First-principles data

- gallium aluminum indium antimonide Ga3Al2InSb6 in Cm, #8: MACE-MPA-0 (machine-learned potential) (remark: doubtful: the cell and its end members may not have kept one structure) energy of mixing from GaAlSb2 and GaInSb2 in the Cm structure 6.317 meV/atom
- tantalum niobium vanadium oxide Ta2NbVO10 in Pm, #6: DFT-PBEsol hole mass (harmonic mean over directions) 2.455 m_e, energy of mixing from TaVO5 and TaNbO5 in the Pmn21 structure 2.549 meV/atom